First-principles data

When Ga2Ti2O7 (gallium titanium oxide) in No. 14 is calculated with r²SCAN, the volume is 12.5 Å^3/atom. We ran r²SCAN on CaCd2O3 (calcium cadmium oxide) in No. 71 and found that its largest eigenvalue of κ_lat (r2SCAN, phonon BTE, T = 300 K) is 9.54 W/(m K). When Li2VF5 (lithium vanadium fluoride) in No. 15 is calculated with Boltzmann equation in the hybrid HSE06, the avg. phonon linewidth/frequency (300 K, BTE, HSE06) is 11.21 %. When PtSiSb in No. 61 is calculated with r²SCAN+rVV10, the magnetic moment is 0.00 μB/atom. When YSc2Te4 (yttrium scandium telluride) in No. 12 is calculated with r²SCAN+rVV10, the imaginary part of the interband dielectric function averaged over 800–2500 nm is 6.1, the volume-normalized absorption cross-section of a small spherical particle in water, averaged over λ = 700–1350 nm is 5.7 μm² per μm³ and the volume-normalized absorption cross-section of a small spherical particle in water, averaged over λ = 400–700 nm is 8.9 μm² per μm³. When the (041) face of Ca2Pt3Sn5 intermetallic in No. 36 is calculated with r²SCAN, the surface energy γ is 0.82 J/m². When Au2ZnAl2 in Pmmn is calculated with r²SCAN, the volume is 17.2 Å^3/atom. We ran Meep, on r²SCAN on NaSc3Se4 (sodium scandium selenide) in No. 194 and found that its polarization extinction ratio (PER) of the wire grid at 365 nm is 13.3 dB and its TM transmittance of the wire-grid polarizer at 365 nm is 74 %. When Rb2BaO2 (rubidium barium oxide) in No. 14 is calculated with PBE0, the calculated band-gap energy is 3.40 eV. We ran r²SCAN+rVV10 on VTe2 (vanadium telluride) in No. 12 (remark: the magnetic order is undecided) and found that its magnetic moment is 0.43 μB/atom. We ran r²SCAN on the (103) face of TbAu2Si2 (terbium gold silicide) in No. 139 and found that its surface energy γ is 0.88 J/m². When TiVO4 (titanium vanadium oxide) in No. 20 is calculated with PBE0, the volume is 11.1 Å^3/atom.